Computed values

* O(2×2)/Ru(0001) surface with hcp-site O at 1/4 ML coverage, surface O atom (bonded to 3 Ru, and to Hf of the adsorbate; 0.1 Å above the adsorbate-free surface's top heavy atom) beside intact adsorbed Hf(MeCp)2Me(OMe), coverage 0.57 per nm²: r2SCAN+rVV10 (remark: at best metastable, as a reacted form is lower) shortest bond length O-Ru 2.02 Å, longest bond length O-Ru 2.12 Å, bond length O-Hf (to the adsorbate) 2.20 Å